DFT results

* bare CoSi2(111), ending in a Si-Co-Si trilayer, C atom (bonded to F, and to 3 Si of the surface) of intact adsorbed CF, coverage 0.91 per nm²: r2SCAN ΔSCF on r2SCAN+rVV10 geometries (remark: its lab check passed, but had no case like this; at best metastable, as a reacted form is lower; a bond of the surface opens) C 1s binding energy (referenced to the Fermi level, calibrated to one measured line) 284.58 eV
* hydroxylated monoclinic HfO2(-111), with 2.3 terminal OH and 2.3 bridging OH per nm², C atom (in C5HF6O2; bonded to O and 2 C; one of 2 alike) of reacted hexafluoroacetylacetone (enol) (split into C5HF6O2 (on Hf) and H (on O)), coverage 0.76 per nm²: HSE06 ΔSCF on r2SCAN+rVV10 geometries (remark: its lab check passed, but had no case like this; other products may be lower; less sure, as electrons probably drifted into a level that the hole pulls down) C 1s XPS binding energy referred to the vacuum level of the surface before adsorption and calibrated to a single measured peak 293.13 eV
* bare Mo(110) slab, C atom (in CH3In; bonded to 3 H and In) of reacted InMe3 (split into CH3In (on Mo) and 2 × CH3 (on Mo)), coverage 0.89 × 10¹⁴ cm⁻²: RPBE ΔSCF on r2SCAN+rVV10 geometries (remark: its lab check passed, but had no case like this; other products may be lower; a charge-transfer final state, so the main line may lie higher) C 1s binding energy (referenced to the Fermi level, calibrated to one measured line) 283.64 eV
* Si(100)-(2×1):H,OH with one of each on every dimer and all OH along the same edge of the row, C atom (in C2H4; bonded to 2 H and C, and to Si of the surface; one of 2 alike) of reacted C2H4 (inserted into a surface Si-Si bond), coverage 0.85 × 10¹⁴ cm⁻²: PBEsol ΔSCF on r2SCAN+rVV10 geometries (remark: other products may be lower) C 1s XPS binding energy referred to the vacuum level of the surface before adsorption and calibrated to a single measured peak 288.62 eV